crystal & system & method & remark & result \\
\hline
polar o-HfO2 with 3.12% of the cations replaced by Ca and 1.56% of the O sites left vacant as compensation & (111) thin film, in-plane biaxial strain 0%, one Hf31CaO63 quasirandom supercell, homogeneous ferroelectric switching along the Pbcm path in which O²⁻ penetrates the cation planes & HSE06 on r²SCAN+rVV10 geometries & not checked against measurements & energy barrier for polarization reversal 193.0 meV per formula unit \\
polar o-phase ZrO2 with Ge replacing 12.5% of the cations plane by plane, in adjacent cation planes normal to its a axis & Zr28Ge4O64 cell at zero stress, coherent polarization reversal via the tetragonal structure & r2SCAN & not checked against measurements & energy barrier for polarization reversal 46.3 meV per formula unit; energy of the switched state referenced to the as-built state, dopants staying on the same sites 1.2 meV per formula unit; spontaneous polarization Ps (half the switched charge along c) 35.0 μC cm⁻² \\
polar orthorhombic (Pca21) Hf0.5Zr0.5O2 with Sb on 6.25% of the cation sites and compensating vacancies on 1.56% of the O sites & stress-free, one quasi-random Hf15Zr15Sb2O63 cell, uniform polarization reversal with oxygen crossing the cation planes, through Pbcm & r²SCAN+rVV10 & not checked against measurements & energy barrier for polarization reversal 147.1 meV per formula unit; energy of the switched state referenced to the as-built state, dopants staying on the same sites 1.2 meV per formula unit; spontaneous polarization Ps (half the switched charge along c) 69.2 μC cm⁻² \\
polar o-HfO2 with 3.12% of the cations replaced by Mg and 1.56% of the O sites left vacant as compensation & (111) thin film, in-plane biaxial strain +2%, one Hf31MgO63 quasirandom supercell, homogeneous ferroelectric switching along the Pbcm path in which O²⁻ penetrates the cation planes & PBEsol & not checked against measurements & energy barrier for polarization reversal 166.5 meV per formula unit; energy of the switched state referenced to the as-built state, dopants staying on the same sites -1.9 meV per formula unit; spontaneous polarization Ps (half the switched charge along c) 69.9 μC cm⁻² \\
yttrium-doped wurtzite Al0.67Sc0.33N (8.33% of cation sites) & fully relaxed, one Al28Sc16Y4N48 SQS, lowest unconstrained polarization switching pathway found for 48 f.u. & r²SCAN+rVV10 & not checked against measurements & energy barrier for polarization reversal 62.4 meV per formula unit \\
polar o-HfO2 with 6.25% of the cations replaced by Er and 1.56% of the O sites left vacant as compensation & stress-free cell, one SQS of composition Hf30Er2O63, uniform +P to -P reversal, polar ↔ spacer layers & PBEsol & not checked against measurements; another path to the same state is lower & energy barrier for polarization reversal 94.0 meV per formula unit \\
wurtzite AlN with Sc on 25% of the cation sites, with the dopants filling whole columns along c & stress-free, Al36Sc12N48 cell, lowest unconstrained path found for polarization reversal in 48 formula units & PBEsol & not checked against measurements & energy barrier for polarization reversal 73.3 meV per formula unit \\
Sc,F-codoped polar orthorhombic ZrO2 (Pca2₁) with Sc on 3.12% of cation sites and F on 1.56% of anion sites & fully relaxed, one Zr31ScO63F SQS, lowest unconstrained polarization switching pathway found for 32 f.u. & r2SCAN & not checked against measurements; its saddle is one of uniform reversal & energy barrier for polarization reversal 42.9 meV per formula unit \\